First-principles data

Ca2Ag4ZnAl3 [P-4m2], neutral O_i, 30-atom cell, from the pure elements; SevenNet-l3i5 (machine-learned potential); defect formation energy: -3.5 eV